First-principles data

tetragonal Mg$_2$CdZnO$_4$ (No. 121)
functional: evGW0 from r2SCAN
minimum vertical QP gap in eigenvalue-only self-consistent GW with fixed W (evGW0): 3.96 eV

hexagonal BaZnOTe (No. 186)
functional: evGW0 from r2SCAN
minimum vertical QP gap in eigenvalue-only self-consistent GW with fixed W (evGW0): 3.59 eV

chalcopyrite ZnSnP$_2$
functional: evGW0 from r2SCAN
minimum vertical QP gap in eigenvalue-only self-consistent GW with fixed W (evGW0): 1.80 eV
expt.: band gap 1.45 eV (298 K)